{"formula": "zinc telluride", "case": "Cl-on-Te substitution (ClTe), charge +1, C3v symmetry, atom: the defect's Cl, with 3 Zn as neighbours", "xc": "RPBE at r²SCAN's lattice", "single-atom (Einstein) wavenumber (stiffest axis, with all other atoms held, 64-site cell, one k-point) [cm-1]": 127}
{"formula": "gallium(III) nitride", "case": "defect pair of a Si-on-Ga substitution and interstitial F (Si_Ga–F_i), charge 0, Cs symmetry, atom: the defect's F, with 1 Si, 2 Ga and 6 N as neighbours", "xc": "r2SCAN", "remark": "further local modes may be missing", "single-atom (Einstein) wavenumber (stiffest axis, with all other atoms held) [cm-1]": 515, "single-atom (Einstein) wavenumber (middle axis, with all other atoms held) [cm-1]": 485, "single-atom (Einstein) wavenumber (softest axis, with all other atoms held) [cm-1]": 440}